Within ωB97M-V//r²SCAN+rVV10, the reaction O-H* + Ru(tmm)(CO)3 → O-Ru(CO)3(tmm·H)* (Ru(tmm)(CO)3 = tricarbonyl(trimethylenemethane)ruthenium) at a full inhibitor layer of aniline (bound by aniline + OH* → C6H6N* + H2O; 4.2 per nm²), less one molecule per cell, on amorphous HfO2 with 6.7 OH per nm² (1.19 nm² cell) (remark: not checked against measurements; one patch of a glass that a learned potential made) is found to have an E_TS relative to the separated reactants of 2.43 eV, a ΔE‡ (from the adsorbed state) of 3.12 eV, an increase in TS energy caused by the inhibitor, relative to the uninhibited surface, each at its best site of 1.88 eV and a reaction energy from the separated reactants to the adsorbed products of 0.87 eV.
the gas-phase dissociative ionization e⁻ + GaCl2(NEtMe) → GaCl(NEtMe) + Cl⁺ + 2 e⁻ was studied in ωB97M-V//ωB97X-D3(BJ) (remark: not checked against measurements), where its reaction threshold energy from thermochemistry at 0 K equals 17.33 eV.